DFT results

monolayer WS₂, one impact of a neutral 15 eV Ar atom, normal incidence, aimed 0.1 Å from the highest atom (S), path passing 0.10 Å from S at the top and 1.73 Å from W 1.6 Å below the top, slab at 0 K, at peak force on the projectile by RPBE on r²SCAN geometries (remark: not checked against measurements; one trajectory, not a mean) -> potential energy V (zero for the slab at rest with the projectile far away) 8.08 eV
hydroxylated monoclinic HfO2(001), with 7.6 bridging OH per nm², after adding 7.6 HF per nm², one impact of a neutral 25 eV Ar atom, incident along the normal, aimed at a point 0.1 Å from the highest Hf atom, on a line that passes 0.70 Å from F at the top and 1.99 Å from H at the top, slab at 0 K, at the moment of the greatest force on the projectile by RPBE on r²SCAN geometries (remark: not checked against measurements; one trajectory, not a mean) -> potential energy V (zero for the slab at rest with the projectile far away) 7.97 eV
monolayer MoS₂, one impact of a neutral 25 eV Ne atom, 0 K slab, normal-incidence trajectory whose line lies 1.44 Å and 1.89 Å from two S atoms at the top, taken at the projectile's force maximum by DFT (r2SCAN) (remark: not checked against measurements; one trajectory, not a mean) -> potential energy V (zero for the slab at rest with the projectile far away) 7.52 eV
a-SiO₂ surface with 4.1 Si-CH₃ moieties per nm², one impact of a neutral 35 eV Ar atom, normally incident, offset 0.1 Å from the centre of the widest interatomic gap at the top, straight-line path 1.83 Å from one O 1.7 Å below the top and 1.53 Å from a second O 2.5 Å below the top, Ts = 0 K, at maximum projectile force by RPBE on r²SCAN geometries (remark: not checked against measurements; one trajectory, not a mean; a learned potential made the glass) -> potential energy V (zero for the slab at rest with the projectile far away) 16.31 eV
freestanding monolayer h-BN, one impact of a neutral 5 eV O atom, incident along the normal, on a line that passes 0.71 Å from B at the top and 0.73 Å from N at the top, slab at 0 K, at the moment of the greatest force on the projectile by r²SCAN+rVV10 on r²SCAN geometries (remark: not checked against measurements; one trajectory, not a mean) -> potential energy V (zero for the slab at rest with the projectile far away) 1.81 eV
pristine (100)-oriented Si₀.₅Ge₀.₅ surface with p(2×2)-ordered asymmetric dimers, one impact of a neutral 50 eV Ar atom, incident along the normal, aimed at a point 0.1 Å from the highest atom, which is Ge, on a line that passes 0.09 Å from Ge at the top and 1.84 Å from Ge 1.7 Å below the top, slab at 0 K, at the moment of the greatest force on the projectile by r²SCAN+rVV10 on r²SCAN geometries (remark: not checked against measurements; one trajectory, not a mean) -> potential energy V (zero for the slab at rest with the projectile far away) 31.20 eV
bare TiN(100), one impact of a neutral 25 eV H atom, incident along the normal, aimed at a point 0.1 Å from the highest Ti atom, on a line that passes 0.10 Å from Ti 0.2 Å below the top and 0.10 Å from N 2.2 Å below the top, slab at 0 K, at the moment of the greatest force on the projectile by DFT (r2SCAN) (remark: not checked against measurements; the pseudopotentials make the closest collision's repulsion too high; one trajectory, not a mean; leaves out the loss to the electrons, which may be larger) -> potential energy V (zero for the slab at rest with the projectile far away) 24.36 eV
Si(100)-2×1 fully covered by Cl-Si-Si-Cl dimers, one impact of a neutral 25 eV Cl atom, normal incidence, impact parameter 1.91 Å to Si (1.2 Å below the top) and 0.14 Å to another Si (2.5 Å below the top), slab at 0 K, at the instant of peak force on the projectile by DFT (r2SCAN) (remark: not checked against measurements; one trajectory, not a mean) -> potential energy V (zero for the slab at rest with the projectile far away) 11.10 eV
Si–H- and NH-bearing β-Si₃N₄(0001) (6.0 and 6.0 per nm² respectively), one impact of a neutral 25 eV Ar atom, straight down the normal, aimed 0.10 Å off the H atom sitting 0.6 Å above the top and 0.53 Å off the N atom sitting 0.2 Å below the top, slab at 0 K, at the point of strongest force on the projectile by DFT (r2SCAN) (remark: not checked against measurements; one trajectory, not a mean) -> potential energy V (zero for the slab at rest with the projectile far away) 10.50 eV